DFT results

Crystal  Space group  System  Functional  Remark  Result
HfZrTiN3  P3m1  -  PET-OMAD-S (machine-learned potential)  -  Voigt–Reuss–Hill shear modulus 142.1 GPa; Hill Young's modulus E<sub>H</sub> 357.9 GPa; stiffness matrix element C11 421.2 GPa; stiffness matrix element C12 134.9 GPa; stiffness matrix element C13 184.8 GPa; stiffness matrix element C33 381.6 GPa
Ni3PtSi4  Pm  +2.4% uniaxial strain along [001], other dimensions held  DFT (PBEsol)  -  N(E) within ~0.2 eV of E<sub>F</sub> 0.313 states/eV per atom; strain-induced change in total energy 5.769 meV per atom; uniaxial stress (tension positive) 5.820 GPa
monoclinic HfNb<sub>2</sub>O<sub>8</sub>Zr  Pm, no. 6  -  RPBE  doubtful  N(E) within ~0.4 eV of E<sub>F</sub> 0.451 states/eV per atom
trigonal ordered GaSe<sub>0.75</sub>S<sub>0.25</sub>  P3m1, no. 156  -  PBE+D3(BJ)  -  electron effective mass 0.14 m_e